First-principles data

With DFT-r2SCAN, we obtain for Fe2Ni [Cmcm] a degree of cancellation of the positive thermal expansivity contribution by negative-γ phonon modes at room temperature (r2SCAN meta-GGA) of 0.00 % and a fully quasi-harmonic mean linear thermal expansivity at room temperature computed with r2SCAN of 10.1 10⁻⁶/K.

With DFT-r2SCAN, we obtain for ScAl(BO3)2 [R-3, No. 148] a degree of cancellation of the positive thermal expansivity contribution by negative-γ phonon modes at room temperature (r2SCAN meta-GGA) of 1 % and a fully quasi-harmonic mean linear thermal expansivity at room temperature computed with r2SCAN of 5.3 10⁻⁶/K.

Calculations on MgNiO2 [R-3m, No. 166] with DFT-r2SCAN yield a degree of cancellation of the positive thermal expansivity contribution by negative-γ phonon modes at room temperature (r2SCAN meta-GGA) of 0.00 % and a fully quasi-harmonic mean linear thermal expansivity at room temperature computed with r2SCAN of 10.4 10⁻⁶/K.

With DFT-r2SCAN, we obtain for K2NaFeF6 [Fm-3m] a degree of cancellation of the positive thermal expansivity contribution by negative-γ phonon modes at room temperature (r2SCAN meta-GGA) of 0.00 %.